Calculated properties

formula, space group, functional, calculated absorption onset energy minus bandgap [eV], absorption threshold for vertical transitions at α = 10 μm⁻¹ [eV], direct absorption coefficient at 589 nm [per μm], ideal solar conversion efficiency of a 0.5 micron thick PV cell without phonon-assisted absorption [%]
monoclinic Ca3Cu2Si4O14, C2/c, r2SCAN shifted to the HSE06 gap, 0.07, 3.21, 0.00, 13.0